First-principles data

Task: estimate the transition-state theory on rev-vdW-DF2//r²SCAN+rVV10 result for the reaction [C4H10O3P]* + Ru(dmbd)(CO)3 → [C4H10O3P]Ru(dmbd)(CO)2* + CO (Ru(dmbd)(CO)3 = tricarbonyl(2,3-dimethylbutadiene)ruthenium) at a full inhibitor layer of butylphosphonic acid (bound by BuPO3H2 + OH* → PC4H10O3* + H2O; 3.4 per nm²) on a-SiO2 with a surface OH coverage of 4.1 per nm² (1.45 nm² cell, gas at 10 Pa) (remark: not checked against measurements; an unconfirmed saddle; one patch of a glass that a learned potential made; the slab has a lower form; with estimated vibrations).
Answer: common logarithm of the net per-site reaction rate in s⁻¹ at 150 °C, competition from other reactions ignored -13.4, common logarithm of the net per-site reaction rate in s⁻¹ at 250 °C, competition from other reactions ignored -11.1 and common logarithm of the net per-site reaction rate in s⁻¹ at 350 °C, competition from other reactions ignored -9.5